Calculations on Rh(CH2CHCHCH2)Cp adsorbed on Rh(111) with RPBE//rev-vdW-DF2 (remark: the same calculation in rev-vdW-DF2 missed its lab check; some starts fell apart, so it may be short-lived) yield a formation energy (against Rh(CH2CHCHCH2)Cp(g)) of -0.57 eV and a formation energy referenced to solid Rh and gas-phase CH4 and H2 of 11.21 eV.

With r²SCAN+rVV10//rev-vdW-DF2, we obtain for Ru(PF3) on Al-terminated RuAl(100) (remark: the same calculation in rev-vdW-DF2 missed its lab check) a reaction energy to form it from solid ruthenium and gaseous HF, PH3 and H2 of -1.70 eV.

Calculations on CH3CCH2 adsorbed on Si-terminated NiSi2(111) with RPBE//rev-vdW-DF2 (remark: the same calculation in rev-vdW-DF2 missed its lab check) yield a formation energy relative to CH4(g) and H2(g) of 3.20 eV.

Calculations on the F_O defect in melt-quenched amorphous InGaZnO4 (quench rate: 270 K/ps) (O site originally coordinated by Ga (1.80 Å) and two In (2.16, 2.17 Å), EF at the CBM, referenced to ½F2 and ½O2) with DD-PBE0 (remark: a learned potential made the glass; not checked against measurements; one site in one model) yield an energy required to form the defect in charge state +1 of 0.05 eV and an energy required to form the defect in charge state -1 of -0.23 eV.

Calculations on oxygen vacancy (V_O) close to the interface between amorphous Al2O3 and amorphous InGa3Zn2O8 (at a depth of 1.9 Å in amorphous Al2O3 from interface 1, with 2 Al and 1 Ga nearest neighbors, EF = E_VBM of a-InGa3Zn2O8, relative to molecular O2) with HISS (remark: one site in one model; not checked against measurements) yield a formation energy of the +1 charge state of 1.83 eV and a formation energy of the 0 charge state of 5.48 eV.

Calculations on Cl at an interstitial site in amorphous In-Ga-Zn oxide (In:Ga:Zn = 1:4:1 at. ratio) (site where it relaxes to chloride at q = -1, with a Cl–Zn bond of 2.33 Å and a Cl–In bond of 2.71 Å, Fermi level at the CBM, referenced to ½Cl2) with HISS (remark: a learned potential made the glass; not checked against measurements; one site in one model) yield an energy required to form the defect in charge state -1 of -1.56 eV.

With HSE06 hybrid DFT, we obtain for F on O's site in amorphous In-Ga-Zn oxide (In:Ga:Zn = 1:2:1) (at an O site originally bonded to Ga at 1.88 Å, Ga at 1.93 Å, Ga at 1.98 Å, Fermi level at the conduction band minimum, against ½F2 and ½O2) (remark: a learned potential made the glass; not checked against measurements; one site in one model) an energy required to form the defect in charge state +1 of -0.84 eV.

With HSE06 hybrid DFT, we obtain for oxygen interstitial close to the amorphous Al2O3/amorphous InGaZnO4 interface (0.5 Å from interface 1 in a-InGaZnO4, bonded to 1 O for q = +2 and to 2 Ga + 1 Zn for q = -2, EF at the VBM of a-InGaZnO4, relative to O2 molecules) (remark: one site in one model; includes a wider rearrangement of the stack; the defect moves or rebonds away from this site; not converged with the cell's size; not checked against measurements) a formation energy of the -2 charge state of 4.30 eV.